Simulation summary

hexagonal MoAs2 (molybdenum diarsenide) (space group No. 194) by AM05 => theoretical bandgap energy 0.0 eV; vs lab value: MoAs2 (C2/m): band gap = 0 eV (a metal, no gap)
trigonal ordered Sn0.25Si0.75 (space group No. 164), +3% uniaxial strain along [0001] by PET-OMAD-S (machine-learned potential) => atomic volume 24 Å³/atom
Hf3N4 (space group C2/m), -2.25% biaxial strain in the (001) plane by DFT-r2SCAN (remark: without LO-TO splitting) => highest phonon wavenumber at q = 0 (without LO–TO splitting) 781 1/cm
monoclinic KRbLaBiSe4 (space group No. 10) by DFT-PBEsol (remark: without LO-TO splitting) => highest phonon wavenumber at q = 0 (without LO–TO splitting) 166 1/cm
orthorhombic Ti4N3 (space group No. 65), -2.25% uniaxial strain along [010] by HSEsol => theoretical bandgap energy 0.0 eV
MoSiSb (space group I4mm) by DFT-PBEsol => atomic volume 17 Å³/atom
monoclinic ZrTa5 (space group No. 10) by DFT-r2SCAN => mean density of states in a window of roughly ±0.4 eV centred on EF 1.338 states/eV per atom, maximum zone-centre phonon frequency ω_max of the modelled cell 180.3 1/cm
orthorhombic SrMg (space group No. 51) by HSEsol => mean density of states in a window of roughly ±0.4 eV centred on EF 0.757 states/eV per atom, maximum zone-centre phonon frequency ω_max of the modelled cell 170.2 1/cm
ε-titanium monoxide by SevenNet-0 (machine-learned potential) => minimum optical phonon frequency ω_min at the Γ point (imaginary modes negative) 99.24 1/cm
BeZn2CdTe4 (space group Pm) by DFT-r2SCAN => atomic volume 29 Å³/atom
rhombohedral MgCdZn3Te5 (space group No. 160) by DFT-r2SCAN => directionally averaged hole effective mass (harmonic mean) 0.335 m_e
tetragonal RuNiAgAl2 (space group No. 107), +2.25% biaxial strain in the (001) plane, other dimensions held by DFT-PBEsol => out-of-plane (c-axis) ρλ product 16.17 10⁻¹⁶ Ω m², total energy per atom referenced to zero strain 15.41 meV/atom, avg. in-plane stress (+ = tension) 7.724 GPa
hexagonal Sc2PBi (space group No. 194), at 0.5 GPa by DFT-HSE06 => theoretical bandgap energy 0.0 eV
Al4Sb3As (space group Pm-3m) by DFT (LDA) => bulk modulus 74 GPa
monoclinic Ba2CoGe (space group No. 8) by DFT-r2SCAN (remark: doubtful) => atomic volume 37 Å³/atom
triclinic ordered Mo0.25W0.75O3 (space group No. 1) by PET-OMat-S (machine-learned potential) => Hill shear modulus 57.06 GPa, aggregate Young's modulus Y (VRH) 117.2 GPa, maximum zone-centre phonon frequency ω_max of the modelled cell 1000 1/cm, enthalpy of mixing ΔH_mix from the P21/c end members WO3 and MoO3 9.855 meV/atom, Hill-averaged Poisson ratio 0.027, vL (polycrystal) 4.374 km/s
hexagonal sodium antimonide (space group No. 194) by DFT-PBEsol => Hill shear modulus 13.06 GPa, aggregate Young's modulus Y (VRH) 32.46 GPa, c11 44.43 GPa, c12 15.66 GPa, c13 4.80 GPa
TaWRu4Pt2 (space group C2/m) by rVV10 => mean density of states in a window of roughly ±0.2 eV centred on EF 0.796 states/eV per atom
Zr2W2C3 (space group Imm2) by MS1 (remark: doubtful: it includes the strain energy of another functional's geometry) => formation energy per atom -0.3 eV atom⁻¹
Mg2PtAg (space group Fm-3m) by DFT-PBEsol => c44 67.42 GPa, Hill-averaged Poisson ratio 0.347, vL (polycrystal) 4.067 km/s, transverse acoustic velocity vT in polycrystalline form 1.970 km/s, Debye temperature from elastic constants 259.6 K
orthorhombic RbLi2F3 (space group No. 71) by DFT-PBEsol => minimum optical phonon frequency ω_min at the Γ point (imaginary modes negative) 96.21 1/cm
CaSb2HfO6 (space group R3) by MACE-MPA-0 (machine-learned potential) => minimum optical phonon frequency ω_min at the Γ point (imaginary modes negative) 56.57 1/cm
MgZn7O8 (space group P3m1), -1.5% biaxial strain in the (0001) plane by DFT-PBEsol (remark: without LO-TO splitting) => highest phonon wavenumber at q = 0 (without LO–TO splitting) 558 1/cm
tetragonal MgHg4STe4 (space group No. 119), +0.75% biaxial strain in the (001) plane by DFT-r2SCAN => total energy per atom referenced to zero strain 0.440 meV/atom, avg. in-plane stress (+ = tension) 0.282 GPa